Q: What does r²SCAN give for Ni4AuSn3 (space group P4/mmm)?
A: The volume is 15 Å³ per atom.

Task: estimate the r2SCAN+SOC result for In2Al2AsSb3 (space group P-4m2).
Answer: electron effective mass 0.06 electron masses

Task: estimate the SOGGA result for hexagonal InCu (space group #194).
Answer: lowest optical phonon at the zone centre (negative if imaginary) 107.7 cm⁻¹

Q: What does DFT-LDA give for cubic MgHfRuCu (space group #216)?
A: The volume is 15 Å³ per atom.

Task: estimate the MACE-MPA-0 (machine-learned potential) result for TaNiCo3Cu (space group R3m).
Answer: transverse speed of sound in a polycrystal 2.716 km/s and elastic Debye temperature 394.7 K

Task: estimate the r²SCAN result for hexagonal SrIn2P2 (space group #194).
Answer: formation energy -0.8 eV per atom

Q: What does r²SCAN give for tetragonal Ti2FeIr2PdAl2 (space group #115) ((001)-plane biaxial strain: -1%) (remark: without LO-TO splitting)?
A: The highest zone-center phonon is 350 cm⁻¹.

Q: What does r²SCAN give for TaNb2IrNi2 (space group I4/mmm)?
A: The density of states within about 0.4 eV of the Fermi level is 0.895 states/eV per atom, the highest zone-centre vibration of the computed cell is 244.9 cm⁻¹ and the energy of mixing from Nb3IrNi2 and Ta3IrNi2 in the P4/mmm structure is -1.825 meV/atom.

Task: estimate the GGA-PBEsol result for tetragonal LiYS2 (space group #123).
Answer: calculated band gap 0.2 eV

Task: estimate the DFT-LDA result for monoclinic CaAuO2 (space group #12).
Answer: electron effective mass 0.33 electron masses

Q: What does HSE give for tetragonal HfRuTiSi2 (space group #119)?
A: The calculated band gap is 0.0 eV.

Q: What does CHGNet 0.3.0 (machine-learned potential) give for monoclinic ordered Pd2In0.5Ga0.5Al2 (space group #12) (-3% strain along [001], no Poisson relaxation) (remark: doubtful: it relaxed to a cell whose proportions differ from the given one's by over 8%; without LO-TO splitting)?
A: The highest zone-center phonon is 258 cm⁻¹.

Q: What does r²SCAN give for tetragonal Ni4BC (space group #123)?
A: The density of states within about 0.2 eV of the Fermi level is 0.235 states/eV per atom.

Q: What does GGA-PBEsol give for WPtAl (space group P4/nmm)?
A: The volume is 15 Å³ per atom.

Q: What does DFT-LDA give for Pb4GeSn3 (space group Cmm2) (+3.6% uniaxial strain along [001])?
A: The volume is 36 Å³ per atom.

Q: What does rVV10 give for trigonal NbMo2Se2Te4 (space group #156) (P = 3 GPa)?
A: The calculated band gap is 0.0 eV.